Compound  Symmetry  Case  Theory  Remark  Result
Cu7Ag  Fm-3m  (100) surface, ending in 4 Cu over Cu3Ag  r²SCAN  -  vacuum work function 4.5 eV
FePO4  Cmcm  neutral O vacancy, site 8f at 0 0.24 0.05, O-rich  r²SCAN+U  -  formation energy E$_{f}$ 4.5 eV
MgO  -  substitutional sodium impurity at the magnesium site  r²SCAN with HSE06 band edges  further charges may be stable  N$_{unpaired}$ (q = 0) 1; N$_{unpaired}$ (q = -1) 0.00
V2SeS3  C2/m  -  r²SCAN+rVV10  -  nearest-neighbour V–S distance 2.30 Å; nearest-neighbour V–Se distance 2.49 Å
Cu3Al  P4/mmm  (110) surface, ending in half a plane of Cu over CuAl  r²SCAN  -  displacement of surface copper atoms away from the middle of the slab -0.23 Å
BaWO$_{4}$(100)  P2$_{1}$/c  top layer O, then O, O, O and Ba$_{2}$W$_{2}$, from the bulk band edges  HSE  -  electron affinity 2.8 eV
orthorhombic MnFeP(001)  -  top layer Mn, then P  r²SCAN  -  sphere-integrated magnetisation of the outermost manganese atoms 3.57 Bohr magnetons; sphere-integrated magnetisation of the outermost iron atoms 2.55 Bohr magnetons
Ge$_{2}$S$_{3}$  Pnma  substitutional oxygen impurity at the sulfur site, Wyckoff 4c, x = 0.27, y = 0.25, z = 0.71, in the chemical potential limit that most favors the defect  r²SCAN+rVV10 with HSE06 band edges  -  defect formation energy at the valence band maximum (q = 0) 0.62 eV